gas-phase reaction Al(CH3)3 + SiH3NHSiH3 → Al(N(SiH3)2)(CH3)2 + CH4, second reactant: a molecular model of an imide bridge; surface modeled: silicon nitride; PBE0-D3(BJ)//ωB97X-D3(BJ) (remark: not checked against measurements); ΔH_rxn at 298 K -113.8 kJ mol⁻¹
gas-phase reaction [Be(OEt)2]2 → 2 Be(OEt)2; a collision-limit estimate on CCSD(T)//PBE0-D3(BJ) (remark: not checked against measurements); log10 of the upper limit to the high-pressure-limit rate constant (s⁻¹) at 200 °C -5.8; log10 of the upper limit to the high-pressure-limit rate constant (s⁻¹) at 300 °C -1.1; log10 of the upper limit to the high-pressure-limit rate constant (s⁻¹) at 400 °C 2.1
diamond-cubic Ge (Fd-3m), interstitial Zn, net spin 0 μB at charge +2 and 1 μB at charge +1; HSE06 hybrid DFT; ΔQ (+2/+1) 0.56 amu^½ Å; ΔR_max between charge states +2 and +1 0.01 Å
clean InP(110), O atom (bonded to H and C, and to In of the surface) of intact adsorbed EtOH, coverage 0.68 per nm²; r2SCAN on r2SCAN+rVV10 geometries; Bader charge on O in the ground state -1.22 e; QTAIM charge of O in the presence of the core hole, including the hole's charge -0.77 e; increase in the adsorbate's Bader electron population with the core hole (an overestimate of the charge transfer) 0.25
O(2×1)/Mo(110) with threefold-hollow adsorption at θ_O = 0.5, C atom (bonded to O and Mo; one of 5 alike) of intact adsorbed Mo(CO)6, coverage 0.89 per nm²; r2SCAN+rVV10 (remark: at best metastable, as a reacted form is lower); C–O bond length 1.14 Å; C–Mo bond length 2.07 Å; perpendicular height above the outermost heavy atom of the adsorbate-free substrate 2.5 Å
an isolated pair of neutral W and Bi atoms, lowest electronic state found, the interaction energy over the bare nuclei's repulsion; scalar-relativistic r2SCAN (remark: not checked against measurements; lacks spin-orbit coupling, which matters here); screening function φ(2 Å) 6.41e-05; screening function φ(2.2 Å) -1.96e-05; screening function φ(2.4 Å) -5.61e-05
F in place of one N atom in the top plane of the TiN(100) surface, F relaxes off the site; BEEF-vdW on rescaled rev-vdW-DF2 geometries (remark: the same calculation in rev-vdW-DF2 missed its lab check on pure metals); substitution energy (F taken from gaseous HF minus ½ H2, N returned to gaseous NH3 minus 3/2 H2) 0.12 eV; energy of segregation from the corresponding site 4.3 Å deep to this site (negative if favorable) -1.33 eV
wurtzite GaN (P63mc), interstitial Co, net spin 3 μB at charge +2 and 2 μB at charge +1; DD-r2SCAN (remark: such values missed their lab check); emission linewidth at 0 K for electron capture by the +2 charge state 0.43 eV; FWHM at 0 K of the luminescence from hole capture by a centre of charge +1 0.43 eV
amorphous Al2O3 with 7.2 OH per nm², reaction MoCp2H2 → MoH(C5H5)2* + H* (MoCp2H2 = bis(cyclopentadienyl)dihydridomolybdenum), 1.11 nm² cell; r2SCAN+rVV10 (remark: one patch of a glass that a learned potential made; the slab has a lower form); Mo–O bond length of the newly formed bond in the product 2.49 Å; H–Al bond length of the newly formed bond in the product 1.59 Å
AlH₂I(a) → AlH₂(a) + I(a) on the Al-terminated (001) face of θ-CuAl₂; harmonic transition-state theory on optB88-vdW//rev-vdW-DF2 (remark: the same calculation in rev-vdW-DF2 missed its lab check on barriers); base-10 logarithm of the forward reaction rate constant in s⁻¹ at 200 °C 12.5; base-10 logarithm of the forward reaction rate constant in s⁻¹ at 300 °C 12.6; base-10 logarithm of the forward reaction rate constant in s⁻¹ at 400 °C 12.6; log10 of the reverse rate constant in s⁻¹ at 300 °C, per site at unit coverages 12.0; log10 of the reactive uptake coefficient per gas-surface collision at T = 300 °C 0.0
Si2=N• dangling bond near the Si₃N₄/Si(001) interface, 0.1 Å into the Si from interface 2, total charge 0, reaction: N-H → bare N + H in a nearby bond; r2SCAN meta-GGA (remark: one path at one site in one model; not checked against measurements); E_TS − E_IS 2.56 eV; reverse activation energy 0.91 eV; energy of reaction (final minus initial state) 1.65 eV
vacancy-compensated Hf-doped Al₀.₆₇Sc₀.₃₃N in the layered hexagonal phase, kept flat, with 6.25% Hf and 2.08% vacancies per cation site, stress-free, one quasi-random Al28Sc16Hf3N48 cell; r2SCAN+rVV10; V/N_cation 22.39 Å^3; ratio of lattice constants c/a 1.247
gaseous GeH3Cl, name: chlorogermane; binary-encounter-Bethe (BEB) theory on Hartree-Fock orbitals with an ωB97M-V threshold (remark: not checked against measurements); k_iz (Maxwellian, T_e = 2 eV) 1.6e-16 m³/s; k_iz (Maxwellian, T_e = 3 eV) 1.5e-15 m³/s; k_iz (Maxwellian, T_e = 5 eV) 1.1e-14 m³/s; k_iz (Maxwellian, T_e = 10 eV) 5.8e-14 m³/s
GeCl2 adsorbed on α-cristobalite SiO2(101) with 4.9 single silanols per nm², coverage 0.61 per nm², intact; ωB97M-V//r2SCAN+rVV10 (remark: the same calculation in r2SCAN+rVV10 missed its lab check); E_slab+ads − E_slab − E_ads,free -0.91 eV
4-formula-unit SrTiO₃ perovskite supercell with 1 Zr substituted for Ti, (110) film clamped to the lattice of SrRuO3, space group P1; HSE06 on r2SCAN+rVV10 geometries (remark: not checked against measurements; for one orientation of the dopants); calculated E_g 3.84 eV
isolated system of one neutral chlorine atom and one neutral arsenic atom, lowest electronic state found, head-on collision, by centre-of-mass energy; scalar-relativistic LDA (remark: not checked against measurements); minimum internuclear distance at a collision energy of 1000 eV 0.515 Å; minimum internuclear distance at a collision energy of 3000 eV 0.3417 Å